{"formula": "Ti(CH3C(CH3)O) adsorbed on Al-terminated Al3Ti(110)", "xc": "rev-vdW-DF2", "Ti-O bond length within the adsorbate [Å]": 2.03, "C-O bond length within the adsorbate [Å]": 1.47}